r²SCAN predicts that Cd$_{4}$ZnS$_{3}$Se$_{2}$ in R3m has an enthalpy of formation of -0.81 eV/atom.
HSE06 gives TiCoPtAl in I-4m2 an atomic volume of 13.5 Å³ per atom.
PBEsol predicts that In$_{3}$GaTeSe$_{3}$ in Pm (remark: doubtful: it relaxed to a cell whose proportions differ from the given one's by over 8%) has an atomic volume of 25.9 Å³ per atom.
r²SCAN gives InGa$_{3}$P$_{2}$Sb$_{2}$ in P-4m2 (-1% (001) biaxial strain) a calculated direct band gap of 0.417 eV.
PBEsol predicts that LaTi$_{2}$PdAu in I4mm has a minimum optical phonon frequency ω$_{min}$ at the Γ point (imaginary modes negative) of 88.67 cm-1.
LDA gives TaWCoRu$_{5}$ in Immm a DOS within ~0.4 eV of E$_{F}$ of 0.948 states/eV per atom and a ΔE$_{mix}$ vs. I4/mmm Ta$_{2}$CoRu$_{5}$ and I4/mmm W$_{2}$CoRu$_{5}$ of -3.011 meV atom⁻¹.
PBEsol predicts that Lu2S2Te in P-3m1 has a bulk modulus B$_{0}$ of 70 GPa.
HSEsol gives Ti6Mo2Cu3Ni in I4mm a DOS within ~0.4 eV of E$_{F}$ of 0.770 states/eV per atom.
RPA@r²SCAN gives Ti$_{2}$GaB$_{6}$ in R-3m an enthalpy of formation of -0.49 eV/atom.
SCAN+rVV10 predicts that CsZnSbBr$_{6}$ in P312 (remark: doubtful) has an electron band mass of 1.51 m_0.
PBEsol gives CdB$_{2}$PbO$_{6}$ in R-3 (+1.2% (10-10) biaxial strain) an atomic volume of 11.4 Å³ per atom.
rSCAN gives SrIr$_{2}$O$_{6}$ in P-31m a DOS within ~0.2 eV of E$_{F}$ of 0.539 states/eV per atom, a DOS spin polarization near E$_{F}$ of 45.56 % and a largest local spin magnetic moment μ$_{spin}$ of 0.590 μB.
r²SCAN gives SrAg$_{5}$ in F-43m (at 1.5 GPa) (remark: without LO-TO splitting) an ω$_{max}$(Γ) of 224 cm-1.
r²SCAN+D3(BJ) gives YZnPO in R-3m an atomic volume of 16.2 Å³ per atom.
r²SCAN gives In$_{3}$Al$_{2}$As$_{2}$NP$_{2}$ in Cm an enthalpy of formation of -0.47 eV/atom.
PBEsol+DMFT gives Cu$_{2}$VTeS$_{3}$ in Cm (+0.75% (001) biaxial strain) a maximum long-time d-shell magnetic moment in the paramagnetic phase of 0.066 μB, a maximum equal-time d-shell moment of 1.759 μB and a quasiparticle mass renormalisation of 1.019.
PET-OMAD-S (machine-learned potential) gives BeAg2GeS4 in I-4 a Hill-averaged shear modulus G$_{H}$ of 22.92 GPa, an E$_{Hill}$ of 62.16 GPa, an elastic stiffness constant C$_{11}$ of 98.70 GPa, an elastic stiffness constant C$_{12}$ of 65.71 GPa, an elastic stiffness constant C$_{13}$ of 60.37 GPa and an elastic stiffness constant C$_{33}$ of 82.07 GPa.
HISS predicts that CdHg$_{3}$Se$_{3}$Te in R3m has a calculated direct band gap of 0.538 eV.
r²SCAN predicts that Hg$_{4}$SiGe$_{3}$Te$_{4}$ in P3m1 (-2.25% (0001) biaxial strain) has a unit-cell parameter a of 8.192 angstrom, a unit-cell parameter c of 5.774 angstrom, a mass per unit volume of 7.714 g cm⁻³, a mean distance to the closest neighbouring atom of 2.812 angstrom, a min. Te–1NN distance of 2.709 angstrom and a longest Te bond length in the first coordination shell of 2.842 angstrom.
r²SCAN+rVV10 gives MgPtIn in I4mm a calculated VBM–CBM gap of 0.00 eV.
r²SCAN gives Nb$_{3}$Co$_{2}$Cu in P-3m1 (+2% [11-20] uniaxial strain, lateral dimensions fixed) a DOS within ~0.2 eV of E$_{F}$ of 0.837 states/eV per atom, an energy relative to the unstrained structure of 5.180 meV atom⁻¹ and a uniaxial stress (tension positive) of 5.600 GPa.
r²SCAN+rVV10 predicts that InGa$_{4}$P$_{4}$Sb in R3m (at the lattice parameters of InGa$_{4}$As$_{4}$Sb) has a DOS within ~0.2 eV of E$_{F}$ of 0.081 states/eV per atom.
HSE06 predicts that Mg$_{3}$Zn$_{3}$S$_{4}$Te$_{2}$ in P3m1 has a calculated VBM–CBM gap of 1.11 eV.
r²SCAN+D3(BJ)-ATM predicts that MgBiS$_{2}$Br in C2/m has an electron band mass of 0.44 m_0.